Simulation summary

F8 Hf1 Sn2, Pb-on-Sn substitution in a sheet, 1 of 8 replaced by HISS (remark: doubtful) -> EA 1.3 eV
Mg2NiO3 [P-3m1], (11-20) surface, 7.5 Å film by r2SCAN+rVV10 -> EA 3.5 eV
As2 Ga1 In4 Sb3 [Imm2], (100) surface plane, slab thickness = 6.7 Å by mTASK -> EA 3.8 eV
O5 Rb1 Sr2 Ta1 [Immm], (010) surface plane, slab thickness = 12.5 Å by PBEsol -> EA 2.8 eV
Ga6 S1 Se5, neutral Se monovacancy (site 4 of 5) in a sheet, 36 atoms per supercell by r²SCAN -> EA 4.6 eV
As4 Ga4 In1 Sb1 [Cm], (010) surface plane, slab thickness = 4.1 Å by PBEsol -> EA 3.8 eV
InAl3P3Sb [R3m], (11-20) surface, 10.1 Å film by r²SCAN -> EA 4.3 eV
BeZn3S2Se2 [R3m], (11-20) surface, 7.6 Å film by r²SCAN -> EA 3.2 eV
Br3 Ca1 Tl1, In-on-Ca substitution in a sheet, 1 of 6 replaced by PBEsol -> EA 4.5 eV
Bi2 Ca1 O4 [Fdd2], (010) surface plane, slab thickness = 14.9 Å by SOGGA -> EA 2.7 eV
HgZn3Se4 [P3m1], (11-20) surface, 4.1 Å film by HISS -> EA 3.3 eV
As1 Mg1 P1 Sn1 [Cc], (010) surface plane, slab thickness = 4.2 Å by PBEsol -> EA 4.2 eV
Hg2 Mg1 Te3 [Cc], (010) surface plane, slab thickness = 20.6 Å by r2SCAN+D3(BJ) -> EA 4.3 eV
InGa3N2As2 [Cm], (010) surface, 5.4 Å film by PBEsol -> EA 4.6 eV
Ta2VO6 [C2/m], (010) surface, 3.7 Å film by r2SCAN+rVV10 -> EA 3.6 eV
B2 O6 U1 [C2/c], atomically thin sheet, 1L by PBEsol+U+D4 -> EA 4.1 eV
Ca1 Cl2 Cs2 I2 [I4/mmm], (100) surface plane, slab thickness = 8.1 Å by PBEsol -> EA 1.6 eV
Ge3 S2 Se2 Sn1 [R3m], (11-20) surface plane, slab thickness = 7.8 Å by LDA -> EA 4.2 eV
β-Ni2P2O7, (110) surface plane, slab thickness = 14.9 Å by r2SCAN+rVV10 (remark: not the ground state) -> EA 5.0 eV
Al1 Au1 S2 [P2/c], (110) surface plane, slab thickness = 12.6 Å by HISS -> EA 4.9 eV
KSrSb [P63/mmc], (11-20) surface, 11.5 Å film by r²SCAN -> EA 2.3 eV
Cd2 Po1 S1 [I-42d], (110) surface plane, slab thickness = 4.4 Å by r²SCAN -> EA 3.5 eV
I5 Na4 Rb1 [C2/m], (100) surface plane, slab thickness = 13.4 Å by PBEsol -> EA 2.6 eV
Cd5 S4 Se1 [R-3m], (11-20) surface plane, slab thickness = 7.7 Å by TM -> EA 4.8 eV
Cl6 Hf1 Li2, Se-on-Cl substitution in a sheet, 1 of 24 replaced by PBEsol -> EA 6.3 eV
Mg2TaN3, (100) film, about 10 Å thick ({11-20} on the underlying hexagonal axes), with Cd for the outermost Mg by TM -> EA 3.4 eV
scheelite-type ScVO4 [I41/a], (001) surface, 10.6 Å film by LDA -> EA 5.6 eV
B1 Ga4 N1 P4 [Cm], (010) surface plane, slab thickness = 5.4 Å by HSE03 -> EA 4.8 eV
AuCoF6 [P-1], sheet, 3 layers by rMS-RPBEl -> EA 7.2 eV
SrCuS2 [Cmcm], (001) surface, 9.0 Å film by r2SCAN+SOC -> EA 4.0 eV
Si2Te, sheet by r2SCAN+SOC -> EA 4.1 eV
As4 Ga5 P1 [I-4m2], (100) surface plane, slab thickness = 4.0 Å by WC -> EA 3.6 eV